Computed values

At the HSE06 level, Sc4PTeSeS in P2/m shows a calculated E_gap of 0.00 eV.
According to r²SCAN+D3(BJ), GeH3BCl5NSi in P2_1/m (P = 1 GPa) has a calculated E_gap of 5.23 eV.
According to HSE12s, ordered TiP0.5Sb0.5 in P6_3/mmc has a calculated E_gap of 0.00 eV.
According to HSE06, ordered Sn1.5Ge1.5Cl8 in P1 has a calculated E_gap of 2.50 eV.
At the M06-SX level, ordered Ga0.625Al0.375Te0.375Se0.625 in P3m1 (P = 1 GPa) shows a calculated E_gap of 1.14 eV.
At the HSE06+D3 level, C10H8As3O6Ta in C2 shows a calculated E_gap of 2.72 eV.
According to r²SCAN, Zr2NiSi3 in Fmmm has a calculated E_gap of 0.00 eV.
According to HSE06, MgC2 in P42/mnm has a calculated E_gap of 3.79 eV.
At the HSE06 level, CdBr2 in I-42d shows a calculated E_gap of 3.86 eV. In experiments on CdBr2 (R-3m), the band gap is 4.5 eV.
According to HSE06@PBE, MgSnCSe in Pmm2 has a calculated E_gap of 1.04 eV.
At the HSE06+D3(BJ) level, Mo2NbSnS8 in Amm2 (-1.6% uniaxial strain along [001]) shows a calculated E_gap of 0.00 eV.
At the r²SCANh level, hexagonal La2O3 in P-3m1 (+1.8% shear strain between [11-20] and [1-100]) shows a calculated E_gap of 5.06 eV. In experiments on unstrained La2O3 (P-3m1), the band gap is 5.7 eV.
At the HSE06 level, NiAs-type BaO (P = 4 GPa) shows a calculated E_gap of 3.83 eV. Experiment gives BaO (phase not stated) at ambient pressure a band gap of 3.8 eV (123 to 303 K).
At the HSE12s level, HfWNbC3 in P3m1 (on the lattice of TiWNbC3) shows a calculated E_gap of 0.00 eV.
According to GW (G0W0@HSE06), intermetallic Hf2Ni2GaBi in P-4m2 has a calculated E_gap of 0.72 eV.
At the AM05 level, HfPd8 in I4/mmm (+3% uniaxial strain along [001], other dimensions held) shows a calculated E_gap of 0.00 eV.